Compound  Symmetry  Theory  Result
CsAsSe$_{2}$  Pbca  r2SCAN+rVV10  b-axis hole effective mass 0.63 m₀; m$_{h}$* along a 1.1 m₀; c-axis hole mass m$_{h}$,c 1.9 m₀
Ba$_{2}$Sr(BO$_{3}$)$_{2}$  C2/m  r²SCAN  b-axis hole effective mass 1.5 m₀; m$_{h}$* along a 2.6 m₀
Pb(SCN)Cl  Pnma  r²SCAN  c-axis hole mass m$_{h}$,c 0.97 m₀; m$_{h}$* along a 2.3 m₀; b-axis hole effective mass 2.8 m₀
AgZnF$_{5}$  C2/c  r²SCAN  effective hole mass along a direction tilted 3° from the c axis 1.0 m₀; b-axis hole effective mass 1.7 m₀; effective mass of holes at 3° to the bc-plane normal 7.9 m₀
SrBi2S4  Pnma  r2SCAN+rVV10  c-axis hole mass m$_{h}$,c 0.77 m₀; b-axis hole effective mass 2.2 m₀; m$_{h}$* along a 2.7 m₀
Ca3HoSb3  Cc  r2SCAN+rVV10  hole effective mass at 5° from the normal to the ab plane 0.31 m₀; hole effective mass perpendicular to that direction 0.28 m₀
AcMg$_{3}$P$_{3}$  R$\bar{3}$  r2SCAN+rVV10  m$_{h}$ (∥ ab) 1.4 m₀; c-axis hole mass m$_{h}$,c 0.37 m₀
TlMgGaO4  R3m  r²SCAN  m$_{h}$ (∥ ab) 2.5 m₀; c-axis hole mass m$_{h}$,c 12 m₀
monoclinic LiNaS₃Te  #11  r²SCAN  b-axis hole effective mass 0.56 m₀; effective mass of holes in a direction inclined at 2° to [101] 1.5 m₀; effective mass of holes in a direction inclined at 17° to [10$\bar{1}$] 10 m₀
UV$_{3}$O$_{10}$  P$\bar{1}$  r2SCAN+U  effective mass of holes in a direction inclined at 15° to [1$\bar{1}$$\bar{1}$] 11 m₀; effective mass of holes in a direction inclined at 21° to [01$\bar{1}$] 15 m₀
C7H7N3O3  Pmn21  r2SCAN+rVV10  m$_{h}$* along a 16 m₀
Bi$_{4}$GeTe$_{7}$  P$\bar{3}$m1  r2SCAN+rVV10  m$_{h}$ (∥ ab) 0.19 m₀; c-axis hole mass m$_{h}$,c 2.0 m₀